DFT results

[PBEsol] ZnIn2S2Se2 (No. 1), P_S (site 2 of 2), site fraction 1/10: net μ_spin per cell = 1 μ_B, maximum site-projected spin moment = 0.366 μ_B
[r2SCAN] MgVSiO5 (No. 9): theoretical largest eigenvalue gap in the neighborhood of the Fermi level = 1.424 eV, theoretical E_LUMO − E_HOMO = 0.839 eV
[r2SCAN] IrRh3Cu3 (No. 176): volume per atom = 13.0 A^3/atom
[rVV10] Ge3Sb2Se3Te3 (No. 1): cell parameter a = 4.177 Å, cell length b = 4.177 Å, lattice parameter c = 21.14 Å
[SOGGA] thortveitite (scandium disilicate), Cu_Si, 25% Cu-doped: theoretical largest eigenvalue gap in the neighborhood of the Fermi level = 3.119 eV, theoretical E_LUMO − E_HOMO = 0.000 eV
[HSE06] ordered Cd0.75Zn0.25Te (No. 6), Hg_Cd (site 1 of 3), site fraction 1/12: substitution energy = 0.66 eV
[PBEsol] SrNi2ZnF8 (No. 65), (010) surface plane, 10.5-Å-thick slab: theoretical electronic band gap = 0.44 eV
[RPA@PBEsol] TaTiCo6 (No. 65) (remark: doubtful: it includes the strain energy of another functional's geometry): E_mix (ref. TiCo3 and TaCo3, both I4/mmm) = -26.55 meV per atom
[LDA] Hf3TaNb3C7 (Cm), neutral C vacancy (site 5 of 7), 42-atom cell, from the pure elements (remark: doubtful: it includes the strain energy of another functional's geometry): E_f = 0.72 eV
[PBEsol] ScMnGe (No. 129), (100) surface plane, 9.5-Å-thick slab: net magnetization = 0.69 Bohr magnetons per atom
[r2SCAN-L] Sr4SbAs (P4/mmm), Y substituting for Sr, 1 in 16 (remark: doubtful: it includes the strain energy of another functional's geometry): substitution energy = 0.76 eV
[PBEsol] V5W2Cr (No. 139), Ni_Cr, site fraction 1/4: N(E) within ~0.4 eV of EF = 1.022 states/eV per atom
[r2SCAN] Hf2TiC2 (No. 12): cell parameter a = 10.29 Å, cell length b = 4.619 Å, lattice parameter c = 6.375 Å, crystal density = 10.16 g/cm³, average distance from each atom to its closest neighbor = 2.157 Å, conventional unit-cell parameter β = 112.3 °
[PBEsol] SrBiAs (No. 63), (001) surface plane, 8.7-Å-thick slab (remark: doubtful: the cells may differ in a second way, such as a distortion that only some of them made, so their differences needn't come from the stated change): workfunction = 3.48 eV
[PBEsol] U2Rh2In (No. 127), Pt_Rh, 12.5% Pt-doped: cell parameter a = 7.573 Å, lattice parameter c = 3.479 Å, average distance from the impurity site to the 9 nearest atoms = 2.894 Å, change in cell volume per atom = 0.869 %
[r2SCAN] ZrPtIn (No. 216), (110) surface plane, 9.0-Å-thick slab: N(E) within ~0.2 eV of EF = 1.039 states/eV per atom
[HSE06] Ta2W2MoRu5 (No. 10), V_Ta^{0}, 30 atoms per supercell: N(E) within ~0.4 eV of EF = 0.349 states/eV per atom
[SCAN+rVV10] OsTlO3 (R-3), (10-11) surface, 9.0 Å film: theoretical electronic band gap = 0.33 eV
[LDA] Bi4V2O11 (P-1), W substituting for V, 1 in 4 (remark: doubtful: differences from other cells or methods may come from unequal k-meshes, smearings or other settings): maximum site-projected spin moment = 0.702 μ_B
[HSE06] LaRhAsF (No. 129) (remark: doubtful: it includes the strain energy of another functional's geometry): enthalpy of formation = -2.25 eV per atom
[r2SCAN+D3(BJ)] Ag2HfCl6 (No. 162), 2D sheet, 3-layer: electron affinity (EA) = 4.12 eV
[r2SCAN+rVV10] WMoCrC3 (No. 156): volume per atom = 9.7 A^3/atom
[vdW-DF2] RhNi3 (I4/mmm), (100) surface, 7.1 Å film (remark: doubtful: it includes the strain energy of another functional's geometry): surface energy = 1.59 J m⁻²
[PET-MAD-S 1.6 (machine-learned potential)] YScCSe (No. 160), Xe_i^{0}, 64-atom supercell, referenced to the pure elements: E_f = 8.52 eV
[HSE06] ordered Sn0.5Ge0.5Se0.5Te0.5 (No. 160), (010) surface plane, 4.2-Å-thick slab: electron affinity (EA) = 3.69 eV
[PBEsol] cadmium iodide (CdI2), V_I^{0} in a sheet, 36-atom host supercell, I-rich regime: E_f = 2.63 eV
[HSE06] Nb4CrSi3 (No. 140), (101) surface plane, 4.4-Å-thick slab: N(E) within ~0.2 eV of EF = 0.430 states/eV per atom
[HSE06] In3BiSe (No. 11), (010) surface plane, 8.9-Å-thick slab: theoretical electronic band gap = 0.48 eV
[DD-r2SCANH] Cs5CuO2Te (No. 123), V_O^{0}, 36 atoms per supercell (remark: doubtful): theoretical largest eigenvalue gap in the neighborhood of the Fermi level = 1.606 eV
[r2SCAN] LaCO (No. 12), Ti_La, site fraction 1/8: net μ_spin per cell = 1 μ_B, maximum site-projected spin moment = 0.062 μ_B
[HSEsol+SOC] lead dioxide (PbO2) (No. 58), (010) surface plane, 12.5-Å-thick slab: IP = 8.60 eV
[PBEsol] WSb2S (No. 12), (110) surface plane, 9.4-Å-thick slab: workfunction = 4.37 eV